Calculated properties

PET-MAD-S 1.6 (machine-learned potential) run on Al3GaBP5 (R3m), -1% (10-10) biaxial strain finished: average volume per atom = 18.5 Å3/atom
HSE06 run on TiZr2TaN2 (Amm2) finished: DOS within ~0.2 eV of EF = 0.295 states/eV per atom
LDA run on Al7Ni3Pt2Ir2 (P4/mmm) finished: average volume per atom = 12.7 Å3/atom
WC run on Cu4CaSbAs (Cmmm), P = 3 GPa finished: DOS within ~0.4 eV of EF = 0.237 states/eV per atom